Simulation summary

Within PET-MAD-S 1.6 (machine-learned potential), α-LiAlO2 in R-3m (+3.38% shear strain between [0001] and [1-100]) is found to have an energy relative to the unstrained structure of 2.142 meV per atom and a shear stress component of 2.606 GPa.

C in Fd$\bar{3}$m, #227 (uniaxially strained by +1.6% along [001]) was studied in PET-OMAD-S (machine-learned potential), where its energy relative to the unstrained structure equals 4.233 meV per atom and its stress along the uniaxial loading direction (positive for tension) equals 14.93 GPa.

Within DFT (PBEsol), CaMg$_{2}$As$_{2}$ in P$\bar{3}$m1, #164 ((0001)-plane biaxial strain: -0.75%) is found to have an energy relative to the unstrained structure of 1.072 meV per atom and an average of the two in-plane principal stresses (tension taken as positive) of -0.976 GPa.

Within spline MEAM (force field), Mo (uniaxially strained by +3% along [111]) is found to have an energy relative to the unstrained structure of 10.70 meV per atom and a stress along the uniaxial loading direction (positive for tension) of 7.174 GPa.